First-principles data

Q: What does r²SCAN give for the Vac(Sc)⁰ defect (site 3 of 3) in LaSc₃Zn₄ in P4/mmm (relative to the pure elements, supercell of 32 atoms)?
A: The defect formation energy is 2.28 eV.

Q: What does GGA-PBEsol give for the Vac(S)⁰ defect in Ti₄SiC₂S in P6̄m2 (relative to the pure elements, supercell of 32 atoms)?
A: The defect formation energy is 3.71 eV.

Q: What does r²SCAN give for the Vac(Pd)⁰ defect (site 1 of 4) in Sc₂HfPd₉ in P4/mmm (relative to the pure elements, supercell of 24 atoms)?
A: The defect formation energy is 2.09 eV.

Q: What does WC give for the Liᵢ⁰ defect in ZrSiC₂ in P3m1 (relative to the pure elements, supercell of 36 atoms) (remark: doubtful: it includes the strain energy of another functional's geometry)?
A: The defect formation energy is 0.50 eV.

Q: What does HSE06 give for the Heᵢ⁰ defect in Ir₃B₂ in Fdd2 (30-atom simulation cell, Ir-rich chemical potentials) (remark: doubtful: it includes the strain energy of another functional's geometry)?
A: The defect formation energy is 3.96 eV.

Task: estimate the LDA result for the Zn(Hg)⁰ defect in Cd₂HgZnS₄ in I4̄ (relative to the pure elements, supercell of 32 atoms) (remark: doubtful: it includes the strain energy of another functional's geometry).
Answer: defect formation energy -0.93 eV

Task: estimate the r²SCAN result for the Vac(Zn)⁰ defect in Zr₃IrRhAuZn₃ in P3 (relative to the pure elements, supercell of 27 atoms).
Answer: defect formation energy 1.68 eV

Task: estimate the r²SCAN result for the Vac(N)⁰ defect (6-fold site) in LiSr₂Fe₂N₃ in C2/c (relative to the pure elements, supercell of 32 atoms).
Answer: defect formation energy 3.04 eV

Task: estimate the HSE06+D3(BJ) result for a neutral S-on-Se antisite (site 1 of 9) in Ta4MoSSe9 in R3m (45-atom cell, from the pure elements) (remark: doubtful: it includes the strain energy of another functional's geometry).
Answer: defect formation energy -0.44 eV

Q: What does HSE06 give for the Vac(N)⁰ defect in Sc₈C₃N in R3̄m (relative to the pure elements, supercell of 48 atoms) (remark: doubtful: it includes the strain energy of another functional's geometry)?
A: The defect formation energy is 4.37 eV.

Task: estimate the r2SCAN+SOC result for the Mg(Zn)⁰ defect in MgIrZn in C2/m (relative to the pure elements, supercell of 36 atoms) (remark: doubtful: it includes the strain energy of another functional's geometry).
Answer: defect formation energy 0.47 eV

Task: estimate the r²SCAN result for the Vac(O)⁰ defect (site 4 of 5) in Ba₂OsHO₆ in Cm (relative to the pure elements, supercell of 30 atoms) (remark: not the ground state; doubtful).
Answer: defect formation energy 3.25 eV